First-principles data

According to DFT-r2SCAN, CdSnBiSb in I2₁2₁2₁ has an atomic volume of 37 Å³/atom. At the DFT-HSE06 level, NiPdTl₁₂ in I4/mmm shows an atomic volume of 27 Å³/atom. At the DFT-PBEsol level, Cu₄Si₂TeSe₅ in P1 shows an atomic volume of 21 Å³/atom. At the revTPSS level, LaPd₄Hg in F4̄3m shows an atomic volume of 18 Å³/atom. According to DFT-PBEsol, ZrPd₂Si₂ in Cmc2₁ has an atomic volume of 16 Å³/atom. At the DFT-r2SCAN level, Hf₃O in P6₃22 shows an atomic volume of 17 Å³/atom. According to PET-OMat-S (machine-learned potential), V₆CrOs₅ in Immm has an atomic volume of 14 Å³/atom. According to DFT-r2SCAN, Ba₄NaAgLi₂Te₄F₄ in I4̄2m has an atomic volume of 26 Å³/atom.